{"compound": "SiO2(101) (α-cristobalite, single SiOH: 4.9 nm⁻²)", "system": "F atom (in F4HOW; bonded to W; one of 4 alike) of the adsorbed product of the step O-WF5* + H2O → O-WF4(OH)* + HF (earlier: WF6 binds at O-H and loses F as HF), areal coverage of 0.61 per square nanometer", "method": "r²SCAN ΔSCF on r²SCAN+rVV10 geometries", "remark": "not checked against measurements; the product may have lower forms; less sure, as electrons probably drifted into a level that the hole pulls down", "F 1s core-level shift (CLS) from the line of F bound to W in gas-phase WF6 [eV]": -2.08, "F 1s core-level shift minus its initial-state part, relative to F bonded to W in gas-phase WF6 [eV]": -0.81}
{"compound": "GaN (wurtzite), Y content 16.7% of cation sites", "system": "(0001) epitaxial film, biaxial strain of +3%, alloy modelled by one Ga40Y8N48 SQS, spatially uniform P reversal passing through hexagonal BN-like layers", "method": "LDA", "remark": "the same calculation in r2SCAN+rVV10 missed its lab check; real films switch at far lower fields", "Ec,int from the path's maximum slope, forward direction [MV/cm]": 27.1, "intrinsic coercive field from the maximum slope of the switching path, backward [MV/cm]": 27.3}
{"compound": "aqueous [As(C2O4)(OH)]", "system": "trigonal pyramidal, singlet, ligand bound by 2 carboxyl O; ligand, in any protonation state: oxalate", "method": "ωB97M-V/SMD//B3LYP-D4 with no outer waters", "IAO charge on As [e]": 1.50, "intrinsic atomic orbital charge on the oxalate ligand [e]": -1.12, "net charge of the coordinated OH group in the intrinsic atomic orbital basis [e]": -0.38, "most positive IAO partial charge among the hydrogen atoms [e]": 0.430}
{"compound": "amorphous In-Ga-Zn oxide (In:Ga:Zn = 1:3:2)", "system": "In atom (bonded to 5 O at 2.05 to 2.25 Å), defect-free, quenched sample 3", "method": "r2SCAN", "remark": "such values missed their lab check, which had only other elements; a learned potential made the glass", "C_Q (e²qQ/h) of ¹¹⁵In [MHz]": -231, "EFG asymmetry parameter η": 0.28}